Computed values

amorphous HfO2 with 6.7 OH/nm², reaction O-H* + InCp → O-In* + CpH (InCp = (cyclopentadienyl)indium), 10 Pa gas pressure, 1.19 nm² cell; transition-state theory on r²SCAN+rVV10 (remark: this method missed its lab check on sticking probabilities; one patch of a glass that a learned potential made); log10 of the net rate per site in s⁻¹ at 150 °C, ignoring competing reactions 1.9; log10 of the net rate per site in s⁻¹ at 250 °C, ignoring competing reactions 1.5; log10 of the net rate per site in s⁻¹ at 350 °C, ignoring competing reactions 1.3; log10 of the net rate per site in s⁻¹ at 450 °C, ignoring competing reactions 1.2
amorphous SiO2 with 4.1 OH per nm², reaction O-H* + MoCl5 → O-MoCl4* + HCl at a full inhibitor layer of octylphosphonic acid (bound by OctPO3H2 + OH* → PC8H18O3* + H2O; 4.1 per nm²), less one molecule per cell,, 1.45 nm² cell, gas at 10 Pa; transition-state theory on rev-vdW-DF2//r²SCAN+rVV10 (remark: not checked against measurements; an unconfirmed saddle; one patch of a glass that a learned potential made; the reference layer relaxed to a lower form; the separated products may be too high; the slab has a lower form; with estimated vibrations); log10 of the net rate per site in s⁻¹ at 250 °C, ignoring competing reactions -6.9; log10 of the net rate per site in s⁻¹ at 400 °C, ignoring competing reactions -5.6; log10 of the net rate per site in s⁻¹ at 550 °C, ignoring competing reactions -4.7
clean TiN (100) facet, Mo(CO)6 adsorbed on a full inhibitor layer of 1,3-dimethylimidazol-2-ylidene (bound by IMe → C5H7N2* + ½ H2; 3.4 per nm²), less one molecule per cell,, 1.78 nm² of surface per supercell; optB88-vdW//r²SCAN+rVV10 (remark: not checked against measurements); energy change on adsorption of the intact molecule (negative if bound) -1.09 eV
amorphous Si3N4 with 4.3 NH2 and 4.3 NH per nm², carrying the product of N-H* + Ru(dmpd)2 → N-Ru(dmpd)* + Hdmpd, reaction Ru(dmpd)* + H2 → RuH* + Hdmpd, 10 Pa gas pressure, 1.16 nm² cell; transition-state theory on HSE06-D3(BJ)//r²SCAN+rVV10 (remark: not checked against measurements; a spin crossing wasn't calculated; its edge-sharing tetrahedra may be unusually reactive; one patch of a glass that a learned potential made; the precursor's own reaction is doubtful; the saddle covers only part of the step; the slab has a lower form); Arrhenius activation energy for reaction from the adsorbed state (250 °C) 0.81 eV; log10 of the first-order rate constant for reaction of the adsorbed species, in s⁻¹, at 250 °C 5.8; base-10 logarithm of the reverse rate coefficient in s⁻¹ at 250 °C 10.9; log10 of the site-normalised forward rate (s⁻¹) at 250 °C, reverse step neglected -3.6
clean Ru(10-10), reaction Ru(EtCp)2 → C14H17Ru* + H* (by C-H scission; Ru(EtCp)2 = bis(ethylcyclopentadienyl)ruthenium), 10 Pa gas pressure, 0.92 nm² cell; transition-state theory on rev-vdW-DF2//r²SCAN+rVV10 (remark: this method missed its lab check on sticking probabilities; assumes that the H is carried off; crowded by its periodic images; its electronic state is in doubt; r2SCAN+rVV10's magnetism here may be an artefact; the adsorbed molecule has a nearly broken bond); log10 of the net rate per site in s⁻¹ at 150 °C, ignoring competing reactions 4.2; log10 of the net rate per site in s⁻¹ at 250 °C, ignoring competing reactions 4.1; log10 of the net rate per site in s⁻¹ at 350 °C, ignoring competing reactions 4.1; log10 of the net rate per site in s⁻¹ at 450 °C, ignoring competing reactions 4.1
bare Cu(111), reaction [C4H9S]* + Ru(dmpd)2 → dmpd* + [C4H9S]Ru(dmpd) (Ru(dmpd)2 = bis(2,4-dimethylpentadienyl)ruthenium) at a full inhibitor layer of butanethiol (bound by BuSH → C4H9S* + ½ H2; 6.1 per nm²), 1.48 nm² cell; optB88-vdW//r²SCAN+rVV10 (remark: not checked against measurements; a surface atom is drawn up, over an unknown barrier; an inhibitor lifts off the surface, over an unknown barrier; from a constrained structure, not a true saddle; includes a rearrangement of the surface); transition-state energy referenced to the reactants at infinite separation 2.54 eV; reaction barrier from the adsorbed state 3.15 eV
bare W(110), reaction C3H9Si* → CH3* + C2H6Si* at a full inhibitor layer of chlorotrimethylsilane (bound by SiMe3Cl → SiC3H9* + Cl*; 2.0 per nm²), 1.48 nm² cell; transition-state theory on rev-vdW-DF2//r²SCAN+rVV10 (remark: r2SCAN+rVV10 missed its lab check on layers' densities and losses; the products may lie far above their lowest places; with estimated vibrations); base-10 logarithm of the reverse rate coefficient in s⁻¹ at 250 °C 11.1